Simulation summary

Calculations on hole carriers in trigonal barium indium tungsten oxide Ba3In2WO9 (P-3m1) with HSE06 + spin-orbit coupling yield a Seebeck coefficient at 600 K (doping 1e+18 per cm³) of 788 μV/K, a Seebeck coefficient at 600 K (doping 1e+19 per cm³) of 589 μV/K, a Seebeck coefficient at 600 K (doping 1e+20 per cm³) of 392 μV/K and a Seebeck coefficient at 600 K (doping 1e+21 per cm³) of 202 μV/K.

With r2SCAN + spin-orbit coupling, we obtain for hole carriers in cubic Li6O(PO4)Br (F-43m) (remark: The holes are so heavy that they may hop rather than move in bands, which the calculation assumes) a Seebeck coefficient at 600 K (doping 1e+18 per cm³) of 903 μV/K, a Seebeck coefficient at 600 K (doping 1e+19 per cm³) of 705 μV/K, a Seebeck coefficient at 600 K (doping 1e+20 per cm³) of 507 μV/K and a Seebeck coefficient at 600 K (doping 1e+21 per cm³) of 309 μV/K.

Calculations on electrons in AuAlTe2 (Pccm) with r2SCAN + spin-orbit coupling yield a Seebeck coefficient at 600 K (doping 1e+18 per cm³) of -449 μV/K, a Seebeck coefficient at 600 K (doping 1e+19 per cm³) of -256 μV/K and a Seebeck coefficient at 600 K (doping 1e+20 per cm³) of -101 μV/K.

With HSE06 + spin-orbit coupling, we obtain for hole carriers in orthorhombic gallium tin oxide Ga4SnO7 (Pmn21) a Seebeck coefficient at 600 K (doping 1e+18 per cm³) of 765 μV/K, a Seebeck coefficient at 600 K (doping 1e+19 per cm³) of 567 μV/K, a Seebeck coefficient at 600 K (doping 1e+20 per cm³) of 370 μV/K and a Seebeck coefficient at 600 K (doping 1e+21 per cm³) of 180 μV/K.